[Ir(C2H3N3)(OH)(H2O)4]²⁺(aq) (octahedral, singlet, ligand bound by 1 ring N, protonated at ring N; ligand, in any protonation state: 1,2,4-triazole) was studied in ωB97M-V/SMD//B3LYP-D4 with no outer waters, where its intrinsic atomic orbital partial charge on iridium equals 1.32 e, its intrinsic atomic orbital charge on the 1,2,4-triazole ligand equals 0.38 e, its mean IAO partial charge on the H₂O ligands equals 0.21 e, its OH ligand charge (IAO) equals -0.55 e and its IAO partial charge of the most positively charged hydrogen atom equals 0.451 e.